r²SCAN run on cubic Ta3Zn in Fm-3m finished: formation energy from the elements = 0.1 eV atom⁻¹
r2SCAN+rVV10 run on SrBiSe2F in P21/m finished: formation energy from the elements = -2.0 eV atom⁻¹